formula	case	method	remark	C_Q(¹¹⁵In) [MHz]
amorphous InGaZnO₄ (a-InGaZnO₄)	In atom (bonded to 5 O and 1 H; to 6 O without the defect; 1.97 Å from the defect) at an O vacancy holding one H (charge +1; as H on metal; the missing O was bonded to 1 In and 2 Ga; nearest metals Ga at 1.9 Å, Ga at 2.1 Å, In at 2.3 Å, Zn at 2.8 Å and Zn at 3.1 Å)	LAK on r2SCAN geometries	such values missed their lab check, which had only other elements; a learned potential made the glass; includes a lasting rearrangement of the glass	-86